According to r²SCAN molecular dynamics, the recoil ejection of Al from the surface of (100) surface of aluminum, initially bare, with 12.6 fluorine atoms added per square nanometer (kick along the outward normal to the Al atom, which has 6 Al-F and 2 Al-Al bonds to the surface and lies 1.16 Å below the highest atom, 1.27 nm² cell at 0 K, one trajectory after a recoil of 13.11 eV) has an outward z-displacement of Al at time 62.16 fs of 3.56 Å, an outward z-displacement of Al at time 73.31 fs of 4.01 Å, an outward z-displacement of Al at time 89.49 fs of 4.54 Å, an outward z-displacement of Al at time 108.47 fs of 5.03 Å and an outward z-displacement of Al at time 131.36 fs of 5.55 Å.